Formula & Space group & Case & Method & Energy of cleavage [J m⁻²] \\
\hline
InSb3Se2Te4 & Pm & sheet, 1 layer & PBE+D3(BJ) & 0.48 \\